Computed values

When substitutional Mo on the N site (Mo_N) in freestanding monolayer h-BN is calculated with HSE06 (remark: such sites, shapes and spins missed their lab check), the shortest Mo–B bond length, charge state +1 is 1.97 Å, the Mo Bader charge, charge state +1 is 0.42 e, the μ_spin, net, at charge 0 is 3 Bohr magnetons, the shortest Mo–B bond length, charge state 0 is 2.13 Å, the Mo Bader charge, charge state 0 is 0.28 e and the μ_spin, net, at charge -1 is 2 Bohr magnetons.